Computed values

According to transition-state theory on r²SCAN+rVV10 with RPBE's prefactor, a single Sn adatom at a close-packed step of fcc Co(100) (remark: this method missed its lab check on barriers) has a rate per path of hopping along the step's foot (25 °C) of 1.6e+08 s⁻¹, a rate per path of hopping along the step's foot (100 °C) of 1e+09 s⁻¹, a rate per path of hopping along the step's foot (250 °C) of 8.5e+09 s⁻¹ and a rate per path of hopping along the step's foot (400 °C) of 2.7e+10 s⁻¹. According to transition-state theory on rev-vdW-DF2//r²SCAN+rVV10, the reaction B(CH3)3(g) → B(CH3)2* + CH3* (dissociative adsorption; the two halves go to the two atoms of one dimer) at whichever two nearby dimer atoms give the lowest path (bare Si and bare Si) on clean Si(001)-2×1 (2.36 nm² cell) (remark: r2SCAN+rVV10 missed its lab check on barriers) has a log10 of the rate of crossing the barrier in s⁻¹ (from the gas at 1 Torr, per free site, 400 °C) of 2.7, a log10 of the rate of crossing the barrier in s⁻¹ (from the gas at 1 Torr, per free site, 600 °C) of 2.1, a log10 of the rate of crossing the barrier in s⁻¹ (from the gas at 1 Torr, per free site, 800 °C) of 1.8, a log10 of the rate of crossing the barrier in s⁻¹ (from the gas at 1 Torr, per free site, 1000 °C) of 1.6, a log10 of the rate constant of crossing the barrier in s⁻¹ (from the adsorbed state, 400 °C) of 10.2 and a log10 of the rate constant of crossing the barrier in s⁻¹ (from the adsorbed state, 600 °C) of 10.6.